- tetragonal hafnium oxide (100)/cubic dysprosium oxide (110): r2SCAN+rVV10 with HSE06 band edges (remark: 4f levels left out) valence offset (film less substrate) 0.29 eV, conduction offset (film less substrate) 1.10 eV
- cubic scandium oxide (100)/cubic CsHgF$_3$(100): r2SCAN+rVV10 with HSE06 band edges valence offset (film less substrate) -0.05 eV, conduction offset (film less substrate) 3.30 eV